formula  space group  theory  calculated bandgap [eV]
In5Ge  Cmmm  BEEF-vdW  0.00
BeHg2TeSe2  Cmc21  HSE06  1.15